First-principles data

r²SCAN run on TaVNi (space group Amm2) finished: total magnetic moment per atom = 0.00 μB per atom